Computed values

## IrPtSi2, (100) film, about 7 Å thick (on the ordered crystal's own axes), with Ru for the outermost Ir
GGA-PBEsol results
E_vac − EF: 4.84 eV

## IrPtO4 (Cmmm), (010) slab, 12.9 Å thick layer
PBE+rVV10L results
E_vac − EF: 6.37 eV